Simulation summary

SnGeSi4C4 (space group Cm) (-3.6% equibiaxial strain in (010)) was studied in HSE06, where its electronic density of states near the Fermi level (within about 0.2 eV) equals 0.035 states/eV per atom. Cd2Zn5Te7 (space group R3m) was studied in bond-order (force field), where its bulk elastic modulus equals 47 GPa. V2MnPd9 (space group P4/mmm) was studied in r2SCAN+rVV10, where its computed electronic band gap equals 0.00 eV. Within r2SCAN, Ti2N2S (space group Cmc21) (-1% [001] uniaxial strain) is found to have a static dielectric constant of 14.1.